Crystal	Symmetry	Case	Theory	Remark	Result
Pt-Cu-Al compound Pt2CuAl5	Pm	-1.5% isotropic strain within the (010) plane	PET-OMAD-S (machine-learned potential)	doubtful: it relaxed to a cell whose proportions differ from the given one's by over 8%	energy relative to the unstrained cell 3.368 meV/atom; mean in-plane stress, positive in tension -2.336 GPa
WMo3S5Se3	P3m1	+1.6% isotropic strain within the (0001) plane	GFN1-xTB (tight binding)	doubtful: it relaxed to a cell whose proportions differ from the given one's by over 8%	energy relative to the unstrained cell 5.176 meV/atom; mean in-plane stress, positive in tension 2.797 GPa
MgGeN2	P3m1	-1.5% biaxial strain in the (0001) plane	DFT (PBEsol)	-	energy relative to the unstrained cell 6.086 meV/atom; mean in-plane stress, positive in tension -5.114 GPa
rutile HfO2	P42/mnm	-3% uniaxial strain along [100]	WC	-	energy relative to the unstrained cell 4.590 meV/atom; uniaxial stress, positive in tension -3.754 GPa
zirconium selenide (ZrSe2)	-	2D sheet, +6% in-plane uniaxial strain perpendicular to the shortest lattice vector	DFT (PBEsol)	-	energy relative to the unstrained cell 27.46 meV/atom; uniaxial stress, positive in tension 3.516 N/m
magnesium cadmium oxide (Mg3Cd2O5)	I4/mmm	+1.2% isotropic strain within the (100) plane	DFT (PBEsol)	-	energy relative to the unstrained cell 2.589 meV/atom; mean in-plane stress, positive in tension 3.273 GPa
chalcopyrite TlCuSe2	-	+1.5% isotropic strain within the (001) plane	PBE+D3(BJ)	-	energy relative to the unstrained cell 1.799 meV/atom; mean in-plane stress, positive in tension 0.680 GPa
hafnium nickel antimonide (HfNi2Sb)	P63/mmc	biaxially strained by +3% in the (11-20) plane, cell otherwise fixed	MACE-MPA-0 (machine-learned potential)	-	energy relative to the unstrained cell 24.91 meV/atom; mean in-plane stress, positive in tension 7.540 GPa
ZrHfGe2O8	I-4	uniaxial [110] strain of -1.5%	DFT (PBE)	-	energy relative to the unstrained cell 2.081 meV/atom; uniaxial stress, positive in tension -3.985 GPa
Na3Bi2	C2/c	+2.4% uniaxial strain along [100]	DFT (PBEsol)	-	energy relative to the unstrained cell 1.224 meV/atom; uniaxial stress, positive in tension 0.584 GPa
SnSeN2S	I-4m2	uniaxial [110] strain of +2%	PET-MAD-S 1.6 (machine-learned potential)	-	energy relative to the unstrained cell 2.299 meV/atom; uniaxial stress, positive in tension 2.565 GPa
beta-quartz SiO2	-	uniaxial [1-100] strain of -3%	non-SCC DFTB (tight binding)	-	energy relative to the unstrained cell 4.403 meV/atom; uniaxial stress, positive in tension -3.510 GPa